Calculated properties

tetragonal ordered In0.5Al0.5Sb (space group P-4m2)
functional: DD-r2SCANH with spin-orbit coupling
calculated bandgap: 1.14 eV